DFT (PBEsol) run on GeZrCSn [P3m1] finished: energy of formation = 0.40 eV/atom
DFT (PBEsol) run on Sr2Cu2SiGe [Pmm2, No. 25] finished: energy of formation = -0.38 eV/atom